Simulation summary

When La2PdCuSb4 in P-4m2, tetragonal (+1.5% biaxial strain in the (001) plane) is calculated with PET-MAD-S 1.6 (machine-learned potential), the volume is 25.6 Å³/atom.